Computed values

Sc2Pt2SnTe [I-42d] by r²SCAN with the gap of HSE06, with independent particles → film's extinction coefficient k at 365 nm 2.33, film's refractive index n at 365 nm 3.15
Cs2SnBrCl5 [I4mm], temperature: 300 by Boltzmann equation in r²SCAN → mean lattice thermal conductivity in r2SCAN at 300 K 0.43 W/(m K), lattice thermal conductivity in its worst direction at 300 K by the Boltzmann equation in r2SCAN 0.40 W/(m K), ratio of the best direction's lattice thermal conductivity to the worst's at 300 K by the Boltzmann equation in r2SCAN 1.09, mean width of the phonons, as a share of their frequency, at 300 K by the Boltzmann equation in r2SCAN 6.94 %, share of the lattice thermal conductivity that is tunnelling between modes at 300 K by the Boltzmann equation in r2SCAN 21.04 %
LiNbO3 [Pna21] by hybrid DFT (HSE06) → calculated band gap 4.59 eV; vs experiment: LiNbO3 (R3c): optical gap = 3.81 eV (powder, direct allowed Tauc fit, UV-Visible Tauc plot)
epsilon-Cu15Si4 by DFT (r2SCAN) → mean ε2 of the transitions between bands from 800 to 2500 nm 51.9, mean absorption of a small sphere in water from 700 to 1350 nm 4.7 μm² per μm³, mean absorption of a small sphere in water from 400 to 700 nm 18.1 μm² per μm³